DFT results

With r2SCAN+SOC, we obtain for a neutral Al vacancy in Zn3Ga3Al (R-3) (28-atom cell) a DOS within ~0.4 eV of E$_{F}$ of 0.291 states/eV per atom.
With rMS-RPBEl, we obtain for Cu2 Fe1 Pt1 (P4mm) a DOS within ~0.4 eV of E$_{F}$ of 0.557 states/eV per atom, a spin polarization around the Fermi energy of -36.48 % and a largest atomic spin magnetic moment of 2.951 Bohr magnetons.
With DFT (r2SCAN), we obtain for the $\mathrm{Va_{Si}}^{0}$ defect (next to 4 Mo, 6 Si, 1 Ta and 1 Ti) in Mo2 Si4 Ta1 Ti1 (Pmm2) (32-atom cell) a DOS within ~0.4 eV of E$_{F}$ of 0.510 states/eV per atom.
Calculations on the $\mathrm{Va_{Si}}^{0}$ defect in Al6 Ru1 Si2 (P31m) (27-atom cell) with hybrid DFT (HSE06) yield a DOS within ~0.4 eV of E$_{F}$ of 0.291 states/eV per atom.